Task: estimate the rVV10 result for Sn4As3 (No. 166) (remark: the same as without the splitting, since it is a metal in rVV10).
Answer: maximum Gamma-point phonon wavenumber with the LO-TO correction 159 1/cm

Q: What does G0W0 from r2SCAN, plus r2SCAN's shift by spin-orbit coupling give for strontium magnesium fluoride (No. 4) (on the r2SCAN structure)?
A: The calculated energy band gap is 11.58 eV.